First-principles data

Compound; Method; Energy at the step's foot relative to the terrace [eV]
a single Co adatom at a close-packed step of Cu(100); DFT (PBEsol); -0.525